DFT results

## Ti2TaNbC4 in I-4m2
GGA-PBEsol results
density: 8.29 g cm⁻³
formation energy ΔEcp relative to the most competing phases: -1 meV per atom
density of states at the Fermi level: 0.27 per eV per atom

## Ag1 In2 Li1 S4 in I-4
r2SCAN meta-GGA results
density: 4.13 g cm⁻³
atomisation energy per atom: 3.49 eV per atom

## Al1 O1 Sb1 Sr1 in P63mc
r2SCAN+rVV10 results
density: 4.50 g cm⁻³
formation energy ΔEcp relative to the most competing phases: 152 meV per atom
atomisation energy per atom: 4.71 eV per atom

## Ge1 Sc3 Te1 in P4/nmm
r2SCAN meta-GGA results
density: 4.96 g cm⁻³
formation energy ΔEcp relative to the most competing phases: 41 meV per atom
atomisation energy per atom: 4.64 eV per atom
density of states at the Fermi level: 0.64 per eV per atom

## Li2 Mg1 Sb2 Zn1 in P-4m2
r2SCAN+rVV10 results
density: 4.26 g cm⁻³
formation energy ΔEcp relative to the most competing phases: 23 meV per atom
atomisation energy per atom: 2.59 eV per atom

## As1 Ca1 Cd1 H1 O5 in P212121
r2SCAN meta-GGA results
density: 4.58 g cm⁻³
formation energy ΔEcp relative to the most competing phases: 20 meV per atom
atomisation energy per atom: 4.37 eV per atom

## As1 Pt1 Y1 in P-6m2
r2SCAN meta-GGA results
density: 9.78 g cm⁻³
formation energy ΔEcp relative to the most competing phases: 12 meV per atom
atomisation energy per atom: 5.59 eV per atom
density of states at the Fermi level: 0.35 per eV per atom

## In2AlAs3 in Pmn21
r2SCAN+rVV10 results
density: 5.09 g cm⁻³
formation energy ΔEcp relative to the most competing phases: 12 meV per atom
atomisation energy per atom: 3.47 eV per atom